Computed values

PET-OMAD-S (machine-learned potential) gives Al$_4$GaBP$_6$ (No. 156) a lowest optical phonon at the zone centre (negative if imaginary) of 56.09 cm⁻¹.

PET-OMat-S (machine-learned potential) predicts that HfZrV2N4 (R3m) has a lowest optical phonon at the zone centre (negative if imaginary) of 101.1 cm⁻¹.

PET-OMat-S+D3(BJ) (machine-learned potential) gives CSe2 (Pnma) a lowest optical phonon at the zone centre (negative if imaginary) of 14.72 cm⁻¹.

DFT-PBEsol predicts that Cd$_3$Mg$_2$S$_3$Te$_2$ (No. 160) has a lowest optical phonon at the zone centre (negative if imaginary) of 23.60 cm⁻¹.

DFT-PBEsol gives Mn2Co4AlGe (R-3m) a lowest optical phonon at the zone centre (negative if imaginary) of 153.7 cm⁻¹.

DFT-PBEsol gives GaScY$_2$N$_4$ (No. 65) a lowest optical phonon at the zone centre (negative if imaginary) of -125.3 cm⁻¹.

PET-OMat-S (machine-learned potential) predicts that Ag$_5$Co$_6$Ta (No. 65) has a lowest optical phonon at the zone centre (negative if imaginary) of 38.98 cm⁻¹.

PET-OMat-S (machine-learned potential) gives GaIn$_4$N$_5$ (No. 82) a lowest optical phonon at the zone centre (negative if imaginary) of 119.2 cm⁻¹.

optPBE-vdW predicts that beta-indium monoselenide has a lowest optical phonon at the zone centre (negative if imaginary) of 15.94 cm⁻¹.

DFT (r2SCAN) predicts that Gd3Se2F4 (I4/mmm) has a lowest optical phonon at the zone centre (negative if imaginary) of 19.76 cm⁻¹.

MACE-MPA-0 (machine-learned potential) predicts that Ru$_3$Ta$_4$ (No. 191) has a lowest optical phonon at the zone centre (negative if imaginary) of 59.22 cm⁻¹.

DFT-PBEsol gives InFeY (No. 12) a lowest optical phonon at the zone centre (negative if imaginary) of 75.87 cm⁻¹.

PET-OMat-S (machine-learned potential) gives Ta$_5$C$_3$As$_2$ (No. 166) a lowest optical phonon at the zone centre (negative if imaginary) of 66.59 cm⁻¹.

SevenNet-l3i5 (machine-learned potential) gives Mn2SeTe (Pmmn) (remark: not the ground state) a lowest optical phonon at the zone centre (negative if imaginary) of 53.51 cm⁻¹.

DFT-PBEsol predicts that GaNiPd$_2$ (No. 123) has a lowest optical phonon at the zone centre (negative if imaginary) of 108.3 cm⁻¹.

PET-OMat-S (machine-learned potential) gives Pd$_2$Ni$_2$Pt$_4$Li (No. 44) a lowest optical phonon at the zone centre (negative if imaginary) of 82.31 cm⁻¹.